Computed values

* AlH(CH3)2 adsorbed on Al-terminated θ-CuAl2(001) precovered with 6.8 I per nm², 1.46 nm² cell: rev-vdW-DF2 (remark: the surface itself rearranges; an adsorbed state may be short-lived) d_min(H–Al), adsorbate H to surface Al 1.69 Å, length of the longest Al-C bond within the adsorbed species 1.97 Å, Al–H bond length in the adsorbate 1.74 Å